formula	case	theory	remark	harmonic wavenumber [cm-1]
amorphous SiO<sub>2</sub> surface model (OH coverage = 4.1 nm⁻²)	band of the rock of CH3 bonded to C (mixed with the rock of CH3 bonded to N; rock of CH2 bonded to C and N; the higher in wavenumber of 2 such; one mode per cell) at the reacting site after the step O-H* + (O)2Hf(NEtMe)2* → (O)3Hf(NEtMe)* + HNEtMe (earlier: Hf(NEtMe)4 binds at O-H and loses NEtMe as HNEtMe, then the grafted group loses NEtMe as HNEtMe to another O-H), computational cell 1.5 nm² in area	r²SCAN+rVV10	such values missed their lab check in r2SCAN+rVV10; one small patch, and a learned potential made the glass; the product may have lower forms	1238